gas-phase reaction Hf(iPr)(OMe)3 → HfH(OMe)3 + propene; r2SCAN-D4//PBE0-D3(BJ) (remark: not checked against measurements); enthalpy of activation, ΔH‡, at T = 298 K for one step 135.7 kJ/mol
gas-phase reaction Nb((CH3)3CN)(N(CH3)2)3 → Nb((CH3)3CN)(CH3NCH2)(N(CH3)2) + HN(CH3)2; PBE0-D3(BJ) (remark: the same calculation in ωB97M-V missed its lab check on main-group barriers; the saddle lies below the separated products); ΔH‡ at 298 K for one step 134.1 kJ/mol; Eyring activation entropy at 298 K and 1 bar (single step) -19 J/(mol K)
addition reaction WOF4 + SiH2Cl2 → W(SiH2ClO)ClF4 in the gas phase; ωB97M-V//ωB97X-D3(BJ) (remark: not checked against measurements); Δ‡H at 298 K (singlet PES, referenced to separated reactants) 76.3 kJ/mol
gas-phase reaction GaBr3 + HF → GaFBr2 + HBr; ωB97M-V//PBE0-D3(BJ) (remark: not checked against measurements; the saddle lies below the separated products; the barrier from the reactants' complex may be much higher); enthalpy of activation at 298 K (one step, relative to separated reactants) 20.3 kJ/mol; ΔG‡ (298 K, 1 bar), one step, relative to separated reactants 60 kJ/mol; ΔG‡ (500 K, 1 bar), one step, relative to separated reactants 88 kJ/mol; ΔG‡ (700 K, 1 bar), one step, relative to separated reactants 115 kJ/mol